Compound & System & Method & Remark & Energy of the same dissociation (from the separated reactants to its lowest product found, which may be bonded otherwise than in the equation) [eV] \\
\hline
unpassivated 4H-SiC(11-20) & etch step CH3F(g) → CH3 (on 1 Si) + F (on 1 Si) (CH3F breaking its C-F bond), surface area of 1.07 nm² per cell & RPBE//r2SCAN+rVV10 & not checked against measurements & -3.43 \\